First-principles data

* wurtzite GaN (space group P63mc), interstitial Pt, charge +3, spin 1/2, about C1 symmetry, nucleus: Ga with 4 N at 1.82 to 2.08 Å and 1 Pt at 2.40 Å, 2.4 Å from the atom with the most spin: DFT-HSE06 (remark: this charge is never the stable one) nuclear quadrupole coupling constant (NQCC) of gallium-69 -60.5 MHz, η 0.21, Voronoi atomic spin population ρ -0.005 electrons, N_s↑ − N_s↓ in the atom's PAW sphere -0.002 electrons, p-orbital spin population in the atom's PAW sphere -0.002 electrons